First-principles data

With GFN1-xTB (tight binding), we obtain for h-BN (space group P63/mmc) (+1.2% uniaxial strain along [1-100]) a strain energy of 3.151 meV per atom and a uniaxial stress σ (positive in tension) of 8.994 GPa.

Calculations on In7As2Sb5 (space group R3m) (+1.5% uniaxial strain along [11-20], other dimensions held) with HSE06 yield a strain energy of 1.988 meV per atom and a uniaxial stress σ (positive in tension) of 1.257 GPa.

With SevenNet-0+D3(BJ) (machine-learned potential), we obtain for cubic zinc sulfide (+6.75% shear deformation between [110] and [001]) a strain energy of 11.73 meV per atom and a σ$_{shear}$ of 2.847 GPa.

Calculations on trigonal In$_6$NP$_2$As$_3$ (space group P3m1) ((0001) in-plane biaxial strain of +1%) with PBEsol yield a strain energy of 1.842 meV per atom and an average in-plane stress (σ$_{xx}$ + σ$_{yy}$)/2 (tensile > 0) of 1.189 GPa.

Calculations on Ba2Zn2AsSbF2 (space group P4mm) (-1.5% uniaxial strain along [100]) with LDA yield a strain energy of 1.064 meV per atom and a uniaxial stress σ (positive in tension) of -1.239 GPa.

With WC, we obtain for tetragonal MgZn$_2$O$_3$ (space group I4/mmm) ((001) in-plane biaxial strain of +1.5%) a strain energy of 3.854 meV per atom and an average in-plane stress (σ$_{xx}$ + σ$_{yy}$)/2 (tensile > 0) of 4.215 GPa.

With PET-OMat-S (machine-learned potential), we obtain for cubic Ru$_2$AlSi (space group Fm-3m) (+1% strain applied along the [110] axis) a strain energy of 1.082 meV per atom and a uniaxial stress σ (positive in tension) of 2.680 GPa.

Calculations on cubic Si (silicon) (space group Ia-3) (+1.5% strain applied along the [001] axis) with TPSS yield a strain energy of 2.188 meV per atom and a uniaxial stress σ (positive in tension) of 2.531 GPa.

Calculations on purple plague (AuAl2) (space group Fm-3m) (-1.5% biaxial strain in the (111) plane, other dimensions held) with PET-OMat-S (machine-learned potential) yield a strain energy of 5.403 meV per atom and an average in-plane stress (σ$_{xx}$ + σ$_{yy}$)/2 (tensile > 0) of -3.799 GPa.

Calculations on delafossite silver indium oxide (space group R-3m) (-1.2% strain applied along the [1-100] axis) with optB86b-vdW yield a strain energy of 0.984 meV per atom and a uniaxial stress σ (positive in tension) of -1.551 GPa.

Calculations on orthorhombic tridymite (silica) (space group C222$_1$) ((100) in-plane biaxial strain of +2%) with non-SCC DFTB (tight binding) yield a strain energy of 3.415 meV per atom and an average in-plane stress (σ$_{xx}$ + σ$_{yy}$)/2 (tensile > 0) of 1.911 GPa.

Calculations on tetragonal ZrO$_2$ (zirconia) (space group P4$_2$/nmc) (biaxially strained by +2% in the (100) plane, cell otherwise fixed) with rigid-ion Morse (force field) (remark: doubtful) yield a strain energy of 18.08 meV per atom and an average in-plane stress (σ$_{xx}$ + σ$_{yy}$)/2 (tensile > 0) of 12.43 GPa.

Calculations on rhombohedral KBrCl$_2$ (space group R-3m) (+1.5% shear deformation between [1-100] and [0001]) with PET-MAD-S 1.6 (machine-learned potential) yield a strain energy of 0.079 meV per atom and a σ$_{shear}$ of 0.021 GPa.

Calculations on tetragonal ordered CuIn$_{0.5}$Ga$_{0.5}$S$_2$ (space group I-4) (+1.5% [110] uniaxial strain, lateral dimensions fixed) with PET-OMAD-S (machine-learned potential) yield a strain energy of 1.606 meV per atom and a uniaxial stress σ (positive in tension) of 1.769 GPa.

With PBEsol, we obtain for GeSiO4 (space group Cmmm) (+1% biaxial strain in the (001) plane) a strain energy of 2.030 meV per atom and an average in-plane stress (σ$_{xx}$ + σ$_{yy}$)/2 (tensile > 0) of 4.174 GPa.

Calculations on RbIn2TlSe4 (space group P-6m2) (-1% biaxial strain in the (10-10) plane) with PBEsol yield a strain energy of 1.238 meV per atom and an average in-plane stress (σ$_{xx}$ + σ$_{yy}$)/2 (tensile > 0) of -0.739 GPa.

Calculations on cubic sodium antimonide (biaxially strained by +2.25% in the (001) plane, cell otherwise fixed) with PET-MAD-S 1.6 (machine-learned potential) yield a strain energy of 3.507 meV per atom and an average in-plane stress (σ$_{xx}$ + σ$_{yy}$)/2 (tensile > 0) of 0.915 GPa.

Calculations on orthorhombic Sc$_3$As$_2$S (space group Immm) ((100) in-plane biaxial strain of -2%) with LDA yield a strain energy of 10.29 meV per atom and an average in-plane stress (σ$_{xx}$ + σ$_{yy}$)/2 (tensile > 0) of -4.616 GPa.

With PET-OMat-S+D3(BJ) (machine-learned potential), we obtain for half-Heusler ZrIrSb ((001) in-plane biaxial strain of -3.6%) a strain energy of 46.51 meV per atom and an average in-plane stress (σ$_{xx}$ + σ$_{yy}$)/2 (tensile > 0) of -10.46 GPa.

With PBEsol, we obtain for tetragonal Sr$_4$SnTe$_5$ (space group I4/mmm) (+0.75% strain applied along the [001] axis) a strain energy of 0.533 meV per atom and a uniaxial stress σ (positive in tension) of 0.637 GPa.

With SevenNet-l3i5 (machine-learned potential), we obtain for Cd4Zn3S6Se (space group R3m) (-0.5% biaxial strain in the (0001) plane) a strain energy of 0.352 meV per atom and an average in-plane stress (σ$_{xx}$ + σ$_{yy}$)/2 (tensile > 0) of -0.471 GPa.

Calculations on tetragonal Ga$_2$Se$_2$Te (space group I4$_1$md) ((100) in-plane biaxial strain of +1.5%) with PET-OMat-S (machine-learned potential) yield a strain energy of 1.803 meV per atom and an average in-plane stress (σ$_{xx}$ + σ$_{yy}$)/2 (tensile > 0) of 0.578 GPa.

With PET-OMat-S+D3(BJ) (machine-learned potential), we obtain for rhombohedral K$_2$PbSe$_2$O$_8$ (space group R-3m) ((11-20) in-plane biaxial strain of -2.4%) a strain energy of 4.681 meV per atom and an average in-plane stress (σ$_{xx}$ + σ$_{yy}$)/2 (tensile > 0) of -2.021 GPa.

With SevenNet-l3i5 (machine-learned potential), we obtain for PdPtH6 (space group R-3) (-0.8% biaxial strain in the (10-10) plane) a strain energy of 0.075 meV per atom and an average in-plane stress (σ$_{xx}$ + σ$_{yy}$)/2 (tensile > 0) of -0.252 GPa.